Calculated properties

Task: estimate the ωB97M-V/SMD//B3LYP-D4 result for the third transition state in the aqueous cleavage of the Si-N bond of Si(CH3)(NH2)2-NHSiH3 (a cluster model of SiCN) by water (3 further explicit waters, in pure water, associative path; at this point: H transfer).
Answer: Si-N Wiberg bond order (bond to the leaving group) 0.36, intrinsic atomic orbital charge on the central Si 1.66 e and intrinsic atomic orbital charge on the leaving N -0.94 e